First-principles data

DFT (PBE) predicts that Hf2SiMoN4 (P4mm, #99) has a volume of 11.0 Å³ per atom.